Simulation summary

r2SCAN+rVV10 predicts that the reaction HfCp(NMe2)3 → C11H22HfN3* + H* (by C-H scission; HfCp(NMe2)3 = (cyclopentadienyl)tris(dimethylamido)hafnium) at a full inhibitor layer of diethyl sulfide (bound by Et2S → C2H5S* + C2H5*; 2.7 per nm²), less one molecule per cell, on W(110) (clean surface) (A = 1.48 nm² per cell) (remark: not checked against measurements; the inhibitors move aside, over an unknown barrier) has a reaction energy to the adsorbed products, relative to the separated reactants of -1.46 eV.
optB88-vdW//r2SCAN+rVV10 predicts that the reaction Si-H* + MoCl5 → Si-Cl* + MoHCl4 on H-terminated Si(100)-(2×1), one H per surface dimer atom (A = 1.18 nm² per cell) (remark: not checked against measurements) has a reaction energy to the adsorbed products, relative to the separated reactants of -0.65 eV, a ΔE, separated reactants → separated products of -0.14 eV and a desorption energy of the gaseous by-product of 0.51 eV.
optB88-vdW//r2SCAN+rVV10 gives the reaction aniline → NHPh* + H* (by N-H scission, with the H going to the surface's O) on Ru(0001), with a quarter layer of O in hcp hollows (2×2) (1.01 nm² cell) (remark: not checked against measurements) a reaction energy to the adsorbed products, relative to the separated reactants of -0.83 eV.
rev-vdW-DF2 gives AlHCl2(ads) → AlCl2(ads) + H(ads) on the Ni(111) surface (remark: this method puts whole depositions too far uphill) a reaction energy with each species adsorbed separately of -0.83 eV.
RPBE//rev-vdW-DF2 gives the surface reaction CH2C(CH)CH2_ads → CH2C(C)CH2_ads + H_ads on single-crystal Mo(111) (remark: not checked against measurements) a reaction energy with each species adsorbed separately of -0.40 eV.
RPBE//rev-vdW-DF2 predicts that Ta(NH2)Br2* + H* → Ta(NH2)Br* + HBr* on the N-terminated ε-TaN(10-11) surface (remark: this method puts whole depositions too far uphill) has a reaction energy with each species adsorbed separately of 1.97 eV.
r2SCAN+rVV10//rev-vdW-DF2 gives Mo(NH2)F3* decomposition to Mo(NH2)F2* + F* over Mo/N-terminated β-Mo2N(001) (remark: this method puts whole depositions too far uphill; may include the slab's own magnetism) a reaction energy with each species adsorbed separately of 0.65 eV.
ωB97M-V//r2SCAN+rVV10 predicts that the reaction O-H* + MoO2Cl2 → O-MoOCl2(OH)* on (0001) face of 4H-SiC with a single OH on every outermost silicon (A = 0.98 nm² per cell) (remark: not checked against measurements; on the hexagonally stacked one of this polytype's two terraces) has a reaction energy to the adsorbed products, relative to the separated reactants of -0.01 eV.